Formula & Functional & Interfacial distance [angstrom] \\
\hline
NiAl(110) on TiO2(101) (anatase structure) & r2SCAN+rVV10 & 1.60 \\